According to PBEsol, In$_5$AlAs$_4$Sb$_2$ [#6] has an E$_{form}$ of -0.2 eV/atom.

At the PET-MAD-S 1.6 (machine-learned potential) level, WHg$_2$TlF$_6$ [#71] shows an E$_{form}$ of -2.0 eV/atom.